Computed values

L10 TiGa; PET-OMAD-S (machine-learned potential); K0 114 GPa
gallium arsenide, pressurized to 4 GPa; PBEsol; K0 88 GPa; vs measured: GaAs (zincblende, F-43m) at ambient pressure: bulk modulus = 75.5 GPa (300 K)
YScIn2N4 (I-4m2); MACE-MPA-0 (machine-learned potential); K0 169 GPa
NbAs2 (C2/m); PBEsol; K0 139 GPa
AlInP2 (P-4m2); PET-OMAD-S (machine-learned potential); K0 73 GPa
HfWNb2N4 (P-6m2); PBEsol; K0 334 GPa
AgCd (Pm-3m); r2SCAN; K0 88 GPa
YCd (Pm-3m); PBEsol; K0 64 GPa